Simulation summary

PdCuAsO [No. 129]
functional: DFT (r2SCAN)
cell length a: 3.911 Å
lattice parameter c: 8.615 Å
theoretical density: 6.576 g cm⁻³
average nearest-neighbor distance: 2.224 Å

PtNi2Ga [P4/mmm]
functional: LAK
DOS within ~0.2 eV of E_F: 0.419 states/eV per atom
mean Fermi speed: 3.683 10⁵ m/s
degree of spin polarisation around E_F: -46.38 %
maximum atom-resolved spin moment: 0.606 Bohr magnetons

Ca2CrSbO6 [No. 12]
functional: HISS
theoretical band-gap energy: 4.86 eV

ordered BSi0.5Ge1.5P [No. 5]
functional: r2SCAN+SOC
remark: doubtful: it includes the strain energy of another functional's geometry
energy of mixing ΔE_mix (reference states: BSi2P and BGe2P, both in space group I-42d): 1.228 meV atom⁻¹

MgZn2WN4 [No. 121]
functional: DFT (PBEsol)
incompressibility: 150 GPa

magnesium selenide (MgSe) [No. 136]
functional: PBEsol+D4
remark: doubtful: the cell's symmetry or starting geometry may have kept it from a lower structure
mean electronic dielectric constant ε_∞: 4.560
expt.: MgSe (rock salt, Fm-3m): electronic permittivity 5.9

LiBaAlSb2 [I-4m2]
functional: DFT (PBEsol)
remark: doubtful: the gap is so narrow that the bands may be crossed or inverted
theoretical band-gap energy: 0.13 eV

Nb3W [No. 223], shear strain of +3.38% between the [001] and [110] directions
functional: PET-OMat-S (machine-learned potential)
total energy per atom referenced to zero strain: 2.985 meV atom⁻¹
shear stress τ: 1.553 GPa

MgPtPdSi [No. 47]
functional: hybrid DFT (HSE06)
remark: doubtful: it includes the strain energy of another functional's geometry
E_form: -0.75 eV/atom

ScCuSn [No. 186]
functional: WC
DOS within ~0.2 eV of E_F: 0.203 states/eV per atom

magnesium metasilicate (MgSiO3) [No. 63], in the MgGeO3 lattice
functional: DFT-LDA
theoretical smallest valence-to-conduction band gap at the same k-point: 3.788 eV
expt.: unstrained MgSiO3 (enstatite, Pbca): band gap 8.8 eV (300 K, normal-incidence specular reflectance)

ordered Cd0.75Hg0.25S0.25Te0.75 [No. 160]
functional: PET-OMAD-S (machine-learned potential)
Hill shear modulus: 13.20 GPa
Young's modulus E in the Hill approximation: 35.95 GPa
elastic tensor component C11: 64.24 GPa
elastic tensor component C12: 33.20 GPa
elastic tensor component C13: 30.87 GPa
elastic tensor component C33: 71.93 GPa